{"compound": "tetragonal Nb3 Rh1 Ta4", "space_group": "P4/mmm", "method": "DFT (r2SCAN)", "density of states at the Fermi level [per eV per atom]": 1.00}
{"compound": "orthorhombic In4 Mg1 Sc5", "space_group": "Pmmm", "method": "DFT (r2SCAN)", "density of states at the Fermi level [per eV per atom]": 0.55}
{"compound": "orthorhombic Fe1 La2 Mg4 Pt1", "space_group": "Amm2", "method": "DFT (r2SCAN)", "density of states at the Fermi level [per eV per atom]": 0.50}
{"compound": "monoclinic Ag3 Ba1 Mg9", "space_group": "C2/m", "method": "DFT (r2SCAN)", "density of states at the Fermi level [per eV per atom]": 0.47}